Computed values

ωB97M-V//ωB97X-D3(BJ) run on Rh(CO)2⁺ formation via neutral loss of SiH3 from Rh(SiH3)(CO)2⁺ in the gas phase (remark: not checked against measurements; a ground state's spin is unsure) finished: dissociation energy at 0 K = 2.85 eV
a collision-limit estimate on PBE0-D3(BJ) run on gas-phase reaction [Mo(OEt)4]2 → 2 Mo(OEt)4 (remark: not checked against measurements; a ground state's spin is unsure) finished: upper-limit estimate of log10(k∞ / s⁻¹) at T = 200 °C = 1.2, upper-limit estimate of log10(k∞ / s⁻¹) at T = 300 °C = 4.8, upper-limit estimate of log10(k∞ / s⁻¹) at T = 400 °C = 7.2
r²SCAN+rVV10 run on B on Sn's site in free-standing monolayer 1T-SnS2 (remark: one charge is never the lowest in HSE06 (negative U); such values missed their lab check) finished: charge-state transition level (+/0) referenced to the VBM = 1.37 eV, charge-state transition level (+/0) under the CBM = 0.58 eV, (+1/0) transition level referenced to vacuum = -5.74 eV, charge-state transition level (0/-) referenced to the VBM = 1.17 eV, charge-state transition level (0/-) under the CBM = 0.78 eV, (0/-1) transition level referenced to vacuum = -5.94 eV
ωB97M-V//ωB97X-D3(BJ) run on gas-phase ion-pair formation e⁻ + ZnMe(hfac) → ZnMe⁺ + hfac⁻ + e⁻, hfac: hexafluoroacetylacetonato (remark: not checked against measurements) finished: 0 K thermochemical threshold energy = 7.71 eV
rev-vdW-DF2 run on free-standing 2H-MoS2 monolayer with an adsorbed S atom finished: stable charge state at midgap Fermi level = 0.00 e
LAK on r²SCAN geometries run on 4H polytype of SiC (P6₃mc) in which gallium occupies 1.56% of the silicon sites (7.6×10²⁰ dopants per cm³), charge-neutral periodic doping, hexagonal site bonded to 4 carbon atoms, cell fixed to the undoped r2SCAN lattice, dopant site symmetry 3m, no spin-orbit interaction (remark: not checked against measurements; another form is close in energy, and other methods may prefer it) finished: change in VBM energy due to doping, with the host atom cores as reference = 0.106 eV, spectral weight retained by the valence band edge = 83 %, proportion of the VBM wavefunction residing on Ga = 3.9 %, energy shift of the bottom of the conduction band on doping, with the cores of the host atoms lined up = 0.054 eV, band-unfolding weight of the CBM state = 99 %, gallium character of the conduction band edge = 0.5 %
HSE06 ΔSCF run on Al2O3/Al0.25Ga0.75N(0001) stack, N atom (bonded to 1 Al at 1.87 Å and 3 Ga at 1.94 to 1.97 Å; 3.3 Å from the defect's centre; 6.1 Å into the Al0.25Ga0.75N from the interface at the N face (000-1) of Al0.25Ga0.75N) at an N vacancy (charge 0; spin moment 1 μB; 6.1 Å into the Al0.25Ga0.75N from the interface at the N face (000-1) of Al0.25Ga0.75N) in a stack (remark: atoms' shifts narrowly missed their lab check; one small model of the interface; the glass has partly ordered; the mean of any spin-split line) finished: ΔBE (N 1s, same atom, with defect minus without) = -0.29 eV
r²SCAN+rVV10+SOC run on Ru substituting for W in free-standing monolayer 2H-WS2 (remark: such values missed their lab check) finished: charge-state transition level (0/-) referenced to the VBM = 1.71 eV, charge-state transition level (0/-) under the CBM = 0.01 eV, (0/-1) transition level referenced to vacuum = -4.02 eV
RPBE//r²SCAN+rVV10 run on (10-10) face of GaN with no preadsorbed species, etch step PF3(g) → F (on 1 Ga) + PF2 (on 1 Ga and 1 N) (PF3 breaking its P-F bond), simulation cell of 0.99 nm² (remark: not checked against measurements; the path starts from an adduct) finished: E_ads = E(surface + reactant) − E(surface) − E(reactant) = 0.21 eV
ωB97M-V//ωB97X-D3(BJ) run on gas-phase silylation SiHCl3 + SiHCl3 → SiHCl2SiCl3 + HCl (remark: not checked against measurements) finished: enthalpy barrier at 298 K with respect to the free reactants on the singlet potential energy surface = 280.7 kJ mol⁻¹
transition-state theory on r²SCAN+rVV10 run on Ru(0001)-(1×1)-H with H in fcc sites, reaction HfCp(NMe2)3 → Hf(C5H5)(NMe2)2* + NMe2* (HfCp(NMe2)3 = (cyclopentadienyl)tris(dimethylamido)hafnium), A = 1.01 nm², P = 10 Pa (remark: this method missed its lab check on sticking probabilities; a lower path may exist; a lower, reacted state exists; another reaction may be faster; crowded by its periodic images; the product can fall back, so it assumes a further step that takes 1 s; with estimated vibrations) finished: base-10 logarithm of the per-site net rate in s⁻¹ at 150 °C, assuming no competing reactions = -16.1, base-10 logarithm of the per-site net rate in s⁻¹ at 250 °C, assuming no competing reactions = -16.0, base-10 logarithm of the per-site net rate in s⁻¹ at 350 °C, assuming no competing reactions = -15.9, base-10 logarithm of the per-site net rate in s⁻¹ at 450 °C, assuming no competing reactions = -15.8
rev-vdW-DF2//r²SCAN+rVV10 run on atomic H adsorbed on GaAs(100)-(2×2), ending in As-S pairs, 0.78/nm² coverage (remark: not checked against measurements; a bond of the surface opens) finished: E_slab+ads − E_slab − E_ads,free = -1.92 eV, adsorption energy per half H2 molecule consumed, free H2 as reference = 0.51 eV
PBE0-D3(BJ)//ωB97X-D3(BJ) run on Si(SiH3)Cl2⁻ formation by electron attachment to gas-phase Si(SiH3)Cl3 with loss of a neutral chlorine atom (remark: not checked against measurements) finished: 0 K thermochemical threshold energy = 2.14 eV
DFT (r2SCAN) run on P21/c monoclinic phase of ZrO2 with Bi dopants at 18.8% of cation sites and charge-neutralizing O vacancies at 4.69% of sites, fully relaxed, single Zr26Bi6O61 SQS (remark: not checked against measurements; a more distorted form of the stress-free polar phase is lower) finished: ΔE vs. Pca2_1 = 3.7 meV per formula unit
PBEsol ΔSCF on r²SCAN+rVV10 geometries run on clean Ge(100)-p(2×2) with buckled dimers, Si atom (bonded to N and 3 C) of intact adsorbed SiMe3(NMe2), adsorption density 0.78 nm⁻² (remark: not checked against measurements) finished: binding-energy shift ΔEB of the Si 2p3/2 level from that of Si bound to N and 3 C in gaseous (CH3)3SiN(CH3)2 = 0.35 eV
PBEsol on r²SCAN+rVV10 geometries run on anatase TiO2:Mg,Sb (1 Mg and 2 Sb at Ti sites, 8-formula-unit cell), space group P2, fully optimized lattice, most stable atomic arrangement found, axes referred to ideal anatase with a ≤ b (remark: this method missed its lab check) finished: a-axis high-frequency permittivity ε∞ = 5.37, high-frequency dielectric constant along b = 5.37, clamped-ion dielectric constant in the c direction = 5.15